First-principles data

We ran HSE06 hybrid DFT on substitutional Co on the La site in hexagonal lanthana (charge -2, spin 1, about C1 symmetry, nucleus: La with 7 O at 2.37 to 2.71 Å and 1 Co at 3.10 Å, 3.1 Å from the atom with the most spin) and found that its spin-up minus spin-down electron count in the atom's Voronoi cell is -0.013 electrons, its p-projected spin magnetization within the atom's PAW sphere is -0.001 electrons, its N_d↑ − N_d↓ in the atom's PAW sphere is -0.005 electrons and its f-projected spin magnetization within the atom's PAW sphere is -0.002 electrons.

We ran r2SCAN meta-GGA on an O atom (bonded to 1 In and 2 Ga; to 2 In and 2 Ga without the defect; 2.66 Å from the defect) at an O vacancy (charge +2; the missing O was bonded to 1 In, 2 Ga and 1 Zn; nearest metals In at 2.3 Å, Ga at 2.3 Å, Ga at 2.4 Å, Zn at 2.9 Å and Ga at 3.0 Å) in amorphous In-Ga-Zn oxide (In:Ga:Zn = 3:2:1) (remark: such values missed their lab check; a learned potential made the glass) and found that its ¹⁷O QCC (C_Q) is 4.40 MHz and its quadrupolar asymmetry is 0.23.

When polar orthorhombic (Pca21) ZrO2 with Ge on 3.12% of the cation sites and Ce on 3.12% of the cation sites (stress-free, one quasi-random Zr30GeCeO64 cell) is calculated with DFT (PBEsol), the average low-frequency dielectric constant at constant strain is 27.3, the static relative permittivity ε_r along the long axis a at constant strain is 22.7, the static dielectric tensor component ε_22 at constant strain is 29.5 and the static dielectric constant along the polar c axis at fixed strain is 29.6.

We ran HSE06 hybrid DFT on substitutional Cd on the Ga site in monoclinic gallium(III) oxide (octahedral Ga site, -1 charge state) and found that its distance between Cd and its nearest O neighbour is 2.15 angstrom, its radial force constant of the shortest Cd–O pair is 7.3 eV/Å², its 2nd to 3rd shortest Cd–O interatomic distance is 2.18 angstrom, its Cd–O stretching force constant for the 2nd to 3rd nearest O atoms is 6.5 eV/Å², its Cd–O distance (4th nearest O atom) is 2.27 angstrom and its Cd–O stretching force constant for the 4th nearest O atom is 4.1 eV/Å².

When the reaction Ti(CH3)2Cp2(g) + 16 H2(g) → Ti(s) + 12 CH4(g) is calculated with ωB97M-V with measured sublimation enthalpies (remark: this method missed its lab check), the 298 K reaction enthalpy is -10.87 eV.

We ran r2SCAN meta-GGA on an extra Co atom in amorphous ZrO2 (charge +2, mean over cells' lowest sites) (remark: this method missed its lab check; a learned potential made the glass) and found that its nearest-neighbor distance of Co is 1.95 angstrom.

When P on In's site in zinc-blende InP (F-43m) (net spin 0 μB at charge +2 and 1 μB at charge +1) is calculated with HSE06 hybrid DFT, the (2+/1+) level relative to the valence band maximum is 0.99 eV and the (2+/1+) level's depth below the conduction band minimum is 0.36 eV.

When a Ga atom (bonded to 5 O at 1.85 to 2.30 Å) in a-In–Ga–Zn–O with cation ratio In:Ga:Zn = 1:2:1 (defect-free, melt-quenched sample 8) is calculated with r²SCAN with semicore states (remark: such values missed their lab check; a learned potential made the glass), the C_Q (e²qQ/h) of ⁷¹Ga is 22.9 MHz.

We ran RPBE on Mn/Pd(111) (single adatom, B step, triangular microfacet) (remark: the slab's magnetism may be an artefact) and found that its total-energy difference, adatom at the base of the step minus adatom on the terrace is -0.680 eV.

We ran RPBE on r²SCAN geometries on substitutional Hf on the Si site in hexagonal palladium silicide (P-62m) (most favorable crystallographically distinct site) (remark: not checked against measurements) and found that its solution energy of Hf relative to bulk Hf and bulk Si is 0.27 eV.

When interstitial Sn in amorphous La2O3 (defect charge +1, energetically preferred site of each cell, arithmetic mean over cells) is calculated with r2SCAN meta-GGA (remark: a learned potential made the glass; charge or spin leaves the guest in some cells), the electrons lost by Sn according to Bader charge analysis is 0.79 e and the spin moment of the whole cell (N↑ − N↓) is 1 μ_B.

When diamond:Si (Fd-3m host, 1.56% Si occupancy of the C sites, 2.8×10²¹ dopants per cm³) (periodic neutral impurities, r2SCAN lattice of the undoped host, spin-orbit coupling neglected) is calculated with HSE06 on r²SCAN geometries (remark: not checked against measurements), the doping-induced energy shift of the bottom level of the split CB edge manifold is -0.141 eV, the spectral weight carried by the lowest level arising from the conduction-band-edge splitting is 46 %, the dopant-induced shift of the second-lowest CBM sublevel is 0.017 eV and the fraction of conduction-band-edge spectral weight in the second lowest of the split levels is 51 %.